Simulation summary

Sb in the Cu matrix at +0.4 GPa and a temperature of 200 °C was studied in LDA (remark: positive pressure is hydrostatic tension), where its E_bind(sol–vac) equals 0.594 eV, its exchange activation energy equals 0.489 eV, its overall activation energy for diffusion of solute atoms equals 1.64 eV and its log10 solute diff. coeff. (cm2/s) equals -19.53.